DFT results

[r2SCAN meta-GGA] SnTeO4 (Pnc2): electrons per atom (filled shells, Sn 5s) = 0.7, band centre from the valence band top (filled shells, Sn 5s) = -7.23 eV, electrons per atom (filled shells, Sn 5p) = 0.9, band centre from the valence band top (filled shells, Sn 5p) = -4.74 eV, electrons per atom (filled shells, Te 5s) = 1.5, band centre from the valence band top (filled shells, Te 5s) = -8.56 eV
[r2SCAN meta-GGA] Gd2Si2O7 (P-1): nearest neighbours (Si–O) = 1.59 Å, nearest neighbours (Gd–O) = 2.22 Å
[r2SCAN meta-GGA] Ni2In3 (P-3m1): elastic constant (C11) = 172 GPa, elastic constant (C12) = 80.7 GPa, elastic constant (C13) = 66.0 GPa, elastic constant (C33) = 219 GPa, elastic constant (C44) = 58.8 GPa, elastic constant (C14) = 2.6 GPa
[r²SCAN+rVV10] Ag2HgICl3 (Cm): distance to the next valence band = 0.12 eV
[r2SCAN meta-GGA] Sr2In2Ga (C2/m): field gradient Vzz (Ga) = 1.42 ×10²¹ V/m², field gradient's asymmetry (Ga) = 0.71, quadrupole coupling size (Ga) = 5.89 MHz, highest NQR line (Ga) = 3.18 MHz
[r2SCAN meta-GGA] SrPdPtIn5 (Imm2): electrons per atom (filled shells, Pd 4d) = 9.4, band centre from the Fermi level (filled shells, Pd 4d) = -3.37 eV, electrons per atom (filled shells, Pt 5d) = 9.1, band centre from the Fermi level (filled shells, Pt 5d) = -3.41 eV, electrons per atom (filled shells, In 5s) = 1.1, band centre from the Fermi level (filled shells, In 5s) = -5.71 eV
[r2SCAN meta-GGA] CaScZrPt2 (I-4m2): absorption of a small sphere in water (400 to 700 nm) = 19 μm²/μm³, absorption of a small sphere in water (700 to 1350 nm) = 8.3 μm²/μm³
[r2SCAN meta-GGA] FeNi2Pt9 (P4/mmm): field gradient Vzz (Fe) = -0.36 ×10²¹ V/m², field gradient's asymmetry (Fe) = 0.00, field gradient Vzz (Ni) = -2.79 ×10²¹ V/m², field gradient's asymmetry (Ni) = 0.00, quadrupole coupling size (Ni) = 10.9 MHz, highest NQR line (Ni) = 5.46 MHz